Calculated properties

Q: What does DFT (r2SCAN) give for Ba4Hf3Te10 (I4/mmm)?
A: The density of states within about 0.4 eV of the Fermi level is 0.149 states/eV per atom.